Computed values

When cementite-type Pd3P is calculated with DFT-PBEsol, the DOS within ~0.4 eV of E_F is 0.384 states/eV per atom.
We ran DFT-PBE on BeCo (space group Pm-3m) and found that its lattice parameter a is 2.591 Å. Experimentally, it has a = 2.606 Å (CsCl type).
We ran WC on rhombohedral PbZnS2 (space group R3m) (remark: doubtful: it includes the strain energy of another functional's geometry) and found that its formation energy from the elements is -0.56 eV per atom.
We ran DFT-PBEsol on alpha-NaS (10-10) (t_film = 11.1 Å) (remark: doubtful: it includes the strain energy of another functional's geometry) and found that its surface energy per unit area is 0.45 J/m^2.
When Zr3Ga2 (space group P4/mbm) is calculated with PET-OMAD-S (machine-learned potential), the formation energy from the elements is -0.59 eV per atom.
We ran PET-OMat-S (machine-learned potential) on trigonal AlWCN (space group P3m1) and found that its G_VRH is 58.70 GPa, its VRH Young's modulus is 161.0 GPa, its elastic constant C11 is 317.8 GPa, its elastic constant C12 is 179.1 GPa, its elastic constant C13 is 114.8 GPa and its elastic constant C33 is 424.4 GPa.
We ran WC on orthorhombic PtPdCo2 (110) (space group Pmmm) (t_film = 6.5 Å) and found that its vacuum work function is 5.15 eV.
We ran DFT-PBEsol on FeCo2Pd3 (space group Cm) and found that its total magnetic moment per atom is 1.26 μB per atom.